First-principles data

monoclinic CaNbVO6 (Cm, no. 8) was studied in r2SCAN meta-GGA, where its median optical excitation energy equals 6.653 eV. tetragonal Pb2ZrSnO6 (P4/mmm, no. 123) was studied in DFT (PBEsol), where its median optical excitation energy equals 5.793 eV. Within HSE06+BSE, orthorhombic PbAl2SnO6 (Amm2, no. 38) is found to have a median optical excitation energy of 6.969 eV. chalcopyrite AgGaS2 (I-42d) was studied in WC, where its median optical excitation energy equals 5.032 eV.